Crystal & Symmetry & System & Theory & Remark & Result \\
\hline
trigonal Ta₂TiCo₉ & P-3m1 & +2.4% uniaxial strain along [0001] & SevenNet-l3i5 (machine-learned potential) & - & energy relative to the unstrained cell 5.009 meV/atom; uniaxial stress, positive in tension 5.458 GPa \\
rhombohedral Mg₂SnSiO₆ & R3 & -1.5% uniaxial strain along [0001] & rigid-ion Morse (force field) & - & energy relative to the unstrained cell 1.659 meV/atom; uniaxial stress, positive in tension -3.461 GPa \\
orthorhombic perovskite LaInO₃ & - & -1.5% uniaxial strain along [010] & MACE-MPA-0 (machine-learned potential) & - & energy relative to the unstrained cell 1.365 meV/atom; uniaxial stress, positive in tension -2.058 GPa \\
Cs2SnCdI6 & P4/m & +1.5% biaxial strain in the (100) plane & SevenNet-0 (machine-learned potential) & - & energy relative to the unstrained cell 1.561 meV/atom; mean in-plane stress, positive in tension 0.356 GPa \\
cubic InN & F-43m & +2% uniaxial strain along [111], other dimensions held & LDA & - & energy relative to the unstrained cell 4.818 meV/atom; uniaxial stress, positive in tension 4.989 GPa \\
monoclinic In₃Cu₅O₄ & C2 & -1% biaxial strain in the (001) plane & r2SCAN & - & energy relative to the unstrained cell 0.275 meV/atom; mean in-plane stress, positive in tension -0.276 GPa \\
trigonal In₆PAs₄Sb & P3m1 & +2.4% uniaxial strain along [0001], other dimensions held & PBE & - & energy relative to the unstrained cell 4.538 meV/atom; uniaxial stress, positive in tension 2.130 GPa \\
rhombohedral Ta₅V₂C₆Si & R3m & +3% biaxial strain in the (0001) plane, other dimensions held & r2SCAN & doubtful & energy relative to the unstrained cell 39.24 meV/atom \\
tetragonal Fe₂Co₃Cu₃ & P4mm & +3.6% biaxial strain in the (001) plane & SevenNet-0 (machine-learned potential) & - & energy relative to the unstrained cell 9.335 meV/atom; mean in-plane stress, positive in tension 3.268 GPa \\
monoclinic TiSiO₄ & P2 & +1.5% uniaxial strain along [001] & r2SCAN+D3(BJ) & - & energy relative to the unstrained cell 0.387 meV/atom; uniaxial stress, positive in tension 0.600 GPa \\
cubic SiSn & Fm-3m & -0.75% biaxial strain in the (001) plane & MACE-MPA-0 (machine-learned potential) & - & energy relative to the unstrained cell 1.267 meV/atom; mean in-plane stress, positive in tension -1.250 GPa \\
wurtzite MgTe & P63mc & +2% biaxial strain in the (11-20) plane, other dimensions held & PET-MAD-S 1.6 (machine-learned potential) & - & energy relative to the unstrained cell 6.648 meV/atom; mean in-plane stress, positive in tension 1.513 GPa \\
tetragonal CuO & P4₂/mmc & +1% biaxial strain in the (001) plane & PET-OMat-S (machine-learned potential) & - & energy relative to the unstrained cell 1.282 meV/atom; mean in-plane stress, positive in tension 1.842 GPa \\
monoclinic Sn₃Si₅ & Cm & -1.2% uniaxial strain along [100] & LDA & - & energy relative to the unstrained cell 1.404 meV/atom; uniaxial stress, positive in tension -1.508 GPa \\
tetragonal Rb₄KNaAu₂O₂ & P4/mmm & -4.5% biaxial strain in the (001) plane & CHGNet 0.3.0 (machine-learned potential) & - & energy relative to the unstrained cell 17.41 meV/atom; mean in-plane stress, positive in tension -1.783 GPa \\
Mg₂H₂O₃ & - & free-standing 2D crystal, +0.75% biaxial strain in its plane & PBEsol & - & energy relative to the unstrained cell 0.541 meV/atom; mean in-plane stress, positive in tension 1.387 N/m \\
rhombohedral LaYAlGaO₆ & R3 & +3% biaxial strain in the (0001) plane, other dimensions held & SevenNet-0+D3(BJ) (machine-learned potential) & - & energy relative to the unstrained cell 26.26 meV/atom; mean in-plane stress, positive in tension 11.98 GPa \\
rhombohedral Co₄GeSi₃ & R3 & +3% biaxial strain in the (0001) plane & PET-OMAD-S (machine-learned potential) & - & energy relative to the unstrained cell 21.94 meV/atom; mean in-plane stress, positive in tension 10.31 GPa \\
tetragonal GeSiS₄ & I-4 & +1% biaxial strain in the (001) plane & SevenNet-l3i5 (machine-learned potential) & - & energy relative to the unstrained cell 0.269 meV/atom; mean in-plane stress, positive in tension 0.173 GPa \\
CdZn3Te4 & P3m1 & +0.5% uniaxial strain along [0001] & Stillinger-Weber (force field) & - & energy relative to the unstrained cell 0.135 meV/atom; uniaxial stress, positive in tension 0.295 GPa \\
InGa3As4 & P-43m & +2.4% biaxial strain in the (001) plane & PBEsol & doubtful & energy relative to the unstrained cell 7.815 meV/atom \\
low quartz (SiO₂) & - & +2% biaxial strain in the (0001) plane, other dimensions held & PET-OMat-S+D3(BJ) (machine-learned potential) & - & energy relative to the unstrained cell 3.110 meV/atom; mean in-plane stress, positive in tension 1.937 GPa \\
orthorhombic ZrSnSi₂O₈ & Immm & -4.5% biaxial strain in the (001) plane & r2SCAN & doubtful: it includes the strain energy of another functional's geometry & energy relative to the unstrained cell 105.2 meV/atom \\
rhombohedral CdZnSeTe & R3m & +1.6% biaxial strain in the (0001) plane & revPBE+D3(BJ) & - & energy relative to the unstrained cell 3.383 meV/atom; mean in-plane stress, positive in tension 1.363 GPa \\
trigonal GaAlAsSb & P3m1 & +2% biaxial strain in the (0001) plane & PBE+D3(BJ) & - & energy relative to the unstrained cell 8.459 meV/atom; mean in-plane stress, positive in tension 2.604 GPa \\
In₆TeSSe₄ & - & free-standing 2D crystal, +0.8% uniaxial strain in its plane, at right angles to a shortest lattice vector & PET-MAD-S 1.6+D3(BJ) (machine-learned potential) & - & energy relative to the unstrained cell 0.361 meV/atom; uniaxial stress, positive in tension 0.400 N/m \\
monoclinic Ni₂Cu₃ & C2/m & -1% biaxial strain in the (001) plane & EAM (force field) & - & energy relative to the unstrained cell 1.637 meV/atom; mean in-plane stress, positive in tension -2.303 GPa \\
rhombohedral Li₂TaNbO₆ & R-3 & +3% biaxial strain in the (0001) plane, other dimensions held & MACE-MPA-0 (machine-learned potential) & - & energy relative to the unstrained cell 18.27 meV/atom; mean in-plane stress, positive in tension 8.148 GPa \\
trigonal Zr₂MoN₃ & P-3m1 & +2% biaxial strain in the (0001) plane & PET-OMAD-S (machine-learned potential) & - & energy relative to the unstrained cell 11.83 meV/atom; mean in-plane stress, positive in tension 8.301 GPa \\
orthorhombic GeSiO₄ & Cmmm & +1% uniaxial strain along [100] & MACE-MPA-0+D3(BJ) (machine-learned potential) & - & energy relative to the unstrained cell 1.254 meV/atom; uniaxial stress, positive in tension 4.579 GPa \\
rhombohedral TaNbC₂ & R-3m & +0.75% biaxial strain in the (0001) plane & PET-MAD-S 1.6 (machine-learned potential) & - & energy relative to the unstrained cell 1.266 meV/atom; mean in-plane stress, positive in tension 2.452 GPa \\
cubic Cs₂CdPbBr₆ & Fm-3m & +1% biaxial strain in the (001) plane & PET-OMat-S (machine-learned potential) & - & energy relative to the unstrained cell 1.032 meV/atom; mean in-plane stress, positive in tension 0.408 GPa \\